{"formula": "KInH", "sg": "R-3m", "case": "sodium-for-potassium substitution, 1 of 8 replaced", "xc": "r2SCAN", "unit-cell edge length a [Å]": 5.097, "c lattice constant [Å]": 20.74, "average distance from the dopant site to its 4 nearest neighbors [Å]": 2.971, "relative change in volume per atom [%]": -1.635}
{"formula": "ordered In0.25Al0.75As", "sg": "I2_12_12_1", "case": "neutral arsenic on the indium site, supercell size: 32 atoms", "xc": "DD-PBE0", "calculated largest Eg near the Fermi energy [eV]": 0.421, "calculated ε(lowest unoccupied) − ε(highest occupied) [eV]": 0.421}